Calculated properties

* MgCdTe2 (space group No. 8), (30-1) surface plane, outermost layer MgCdTe2, subsurface MgCdTe2, from the bulk band edges: HSE06 ionisation energy 6.07 eV
* Sc2Pd2In (space group No. 127), (201) surface plane, outermost layer Pd, subsurface Sc: r²SCAN isotropic part of the surface stress tensor (positive for tension) 1.1 N/m
* Ni3Cu (space group Pm-3m), dilute Sn solute: r²SCAN (remark: it replaces Cu) ΔH_sol at saturation 0.25 eV, solute relaxation volume 7.8 Å³ per solute atom
* Ba3Ta2.5Nb2.5O15 (space group No. 127), random alloy: r²SCAN energy of mixing -2.7 meV/atom, enthalpic interaction parameter -0.050 eV per shared site, density 6.97 g cm⁻³, volume in excess of the Vegard's law prediction 0.0 %
* Y6P5Se (space group C2/m), (10-1) surface, ending in Y6P5Se over Y6P5Se: r²SCAN outward relaxation of surface Y atoms relative to the slab center -0.12 Å, outward relaxation of surface P atoms relative to the slab center 0.05 Å, outward relaxation of surface Se atoms relative to the slab center 0.15 Å
* Mg3Nb2O8 (space group No. 64), H_i defect: HSE06 (−1/+1) transition level above the valence band 4.60 eV, (−1/+1) transition level below the conduction band 1.51 eV
* chalcopyrite AgGaSe2 (space group I-42d), F on Se's site, in the growth that favours it most: r2SCAN with HSE06 band edges formation energy at the VBM for charge state +1 0.53 eV, formation energy at the VBM for charge state -1 2.78 eV
* Cr2SiO4 (space group No. 70), (111) surface plane, outermost layer Cr, subsurface O: r2SCAN+U position of filled surface states above the valence band edge 0.56 eV, depth of empty surface states below the conduction band minimum 0.26 eV, isotropic part of the surface stress tensor (positive for tension) -0.5 N/m
* Ti2Pd2AlSb (space group I-42d), Te on Sb's site, in the growth that favours it most: r2SCAN with HSE06 band edges (remark: further charges may be stable) formation energy for E_F in the middle of the band gap 0.64 eV
* Th2O(PO4)2 (space group Cmce), O vacancy, site 4a at 0 0 0, in the growth that favours it most: r2SCAN with HSE06 band edges formation energy for E_F in the middle of the band gap 2.00 eV
* tetragonal SrTiO3, Sr vacancy migration, -2 charge state: r²SCAN (remark: In 80 sites r2SCAN's value is 4.21 eV, so it may not be converged with the cell's size; not checked against measurements) 1NN hop barrier (d = 3.90 Å) 3.98 eV
* AlAs (space group F-43m), Ni migration by the interstitial mechanism, zinc-blende, charge 0: HSE06 3D migration energy barrier E_m 0.48 eV